[SevenNet-l3i5 (machine-learned potential)] Hf2CN (R-3m), +1.5% uniaxial strain along [0001]: strain energy = 2.750 meV per atom, longitudinal stress in uniaxial tension (+) or compression (−) = 4.856 GPa
[PET-OMat-S (machine-learned potential)] Mn3Fe8Co (No. 155), -1.5% strain applied along the [1-100] axis: strain energy = 2.607 meV per atom, longitudinal stress in uniaxial tension (+) or compression (−) = -5.524 GPa
[PET-MAD-S 1.6 (machine-learned potential)] HfMo5CN5 (No. 156), -0.75% equibiaxial strain in (0001): strain energy = 1.674 meV per atom, avg. in-plane stress (+ = tension) = -3.481 GPa
[LDA] InGaAsSb (No. 25), (010) in-plane biaxial strain of +1.5%, no out-of-plane cell relaxation: strain energy = 5.101 meV per atom, avg. in-plane stress (+ = tension) = 1.892 GPa
[PET-MAD-S 1.6 (machine-learned potential)] divanadium hydride (No. 21), -2.4% equibiaxial strain in (100): strain energy = 9.840 meV per atom, avg. in-plane stress (+ = tension) = -7.707 GPa
[PBE] Rb3CuO2 (R-3c), +1.5% shear strain between [0001] and [11-20]: strain energy = 0.159 meV per atom
[LDA] Ge3Br2I4 (No. 164), +2% equibiaxial strain in (0001): strain energy = 3.675 meV per atom, avg. in-plane stress (+ = tension) = 0.952 GPa
[PET-OMat-S (machine-learned potential)] MgZnGaAl3O8 (R3m), -1.6% biaxial strain in the (0001) plane: strain energy = 6.505 meV per atom, avg. in-plane stress (+ = tension) = -6.619 GPa
[PET-OMat-S+D3(BJ) (machine-learned potential)] magnesium sulfide (No. 156), +1% equibiaxial strain in (0001): strain energy = 1.412 meV per atom, avg. in-plane stress (+ = tension) = 0.979 GPa
[MEAM (force field)] Pt2Mo-type VNi2 (Immm), -3% uniaxial strain along [010], other dimensions held (remark: doubtful: it relaxed to a cell whose proportions differ from the given one's by over 8%): strain energy = 16.55 meV per atom, longitudinal stress in uniaxial tension (+) or compression (−) = -14.19 GPa
[LDA] HgZnTe2 (P3m1), +1.5% uniaxial strain along [0001]: strain energy = 1.455 meV per atom, longitudinal stress in uniaxial tension (+) or compression (−) = 1.134 GPa
[PBEsol+D3(BJ)] ordered AlAs0.5Sb0.5 (No. 160), +1.2% shear, axes [0001] and [1-100]: strain energy = 0.329 meV per atom, shear stress component = 0.345 GPa
[PBE] TaIrAl2 (No. 119), -2.4% strain applied along the [110] axis (remark: doubtful: it includes the strain energy of another functional's geometry): strain energy = 12.38 meV per atom
[PET-MAD-S 1.6 (machine-learned potential)] ordered W0.5Mo0.5N (No. 156), +1% equibiaxial strain in (0001): strain energy = 3.489 meV per atom, avg. in-plane stress (+ = tension) = 5.410 GPa
[PET-OMAD-S (machine-learned potential)] Ta6CN2 (P312), +1.2% uniaxial strain along [0001]: strain energy = 1.930 meV per atom, longitudinal stress in uniaxial tension (+) or compression (−) = 3.758 GPa
[r²SCAN] R8 silicon (No. 148), [0001] axis strained by +1%, remaining dimensions unchanged: strain energy = 0.827 meV per atom, longitudinal stress in uniaxial tension (+) or compression (−) = 1.470 GPa
[PET-OMat-S (machine-learned potential)] Ta5Ge3 (No. 140), -0.5% strain applied along the [110] axis: strain energy = 0.387 meV per atom, longitudinal stress in uniaxial tension (+) or compression (−) = -1.475 GPa
[r²SCAN] PbZrBr6, free-standing 2D crystal, under an in-plane biaxial strain of +1.5%: strain energy = 1.228 meV per atom, average in-plane stress σ2D (+ tensile, − compressive) = 0.255 N/m
[PBEsol] InAlAsSb (No. 156), (10-10) in-plane biaxial strain of +1.5%, no out-of-plane cell relaxation: strain energy = 4.933 meV per atom, avg. in-plane stress (+ = tension) = 1.806 GPa
[PBE] Cs2AgGaCl6 (No. 164), [0001] axis strained by +2.4%, remaining dimensions unchanged: strain energy = 1.307 meV per atom, longitudinal stress in uniaxial tension (+) or compression (−) = 0.691 GPa
[rigid-ion Morse (force field)] zirconium silicate (No. 141), +1% equibiaxial strain in (100): strain energy = 3.738 meV per atom, avg. in-plane stress (+ = tension) = 5.344 GPa
[PBE] InPS4 (No. 82), -1% equibiaxial strain in (001): strain energy = 0.355 meV per atom, avg. in-plane stress (+ = tension) = -0.174 GPa
[SevenNet-l3i5 (machine-learned potential)] Cu3Ti-type Cu3Sn, +1.2% equibiaxial strain in (001): strain energy = 1.167 meV per atom, avg. in-plane stress (+ = tension) = 1.049 GPa
[MACE-MPA-0 (machine-learned potential)] Zr4Al3C6 (P63/mmc), +3% uniaxial strain along [0001], other dimensions held: strain energy = 12.26 meV per atom, longitudinal stress in uniaxial tension (+) or compression (−) = 10.22 GPa